DFT results

* NaSbF₄ (P2₁/c, no. 14): r2SCAN+rVV10 and r2SCAN wavenumber ν̃ of the most intense IR line 289 cm^-1, infrared intensity IIR of the strongest IR-active phonon 228 km/mol, infrared intensity sum 1596 km/mol, maximum polar LO phonon wavenumber 577 cm^-1
* La₃CoInS₇ (P6₃, no. 173), calculated at 300 K: r2SCAN meta-GGA third- to second-order force ratio F3/F2 in percent at classical thermal displacements 18, four-phonon share of heat-carrying phonon scattering in per cent 8, 100 × κC/(κP + κC) 22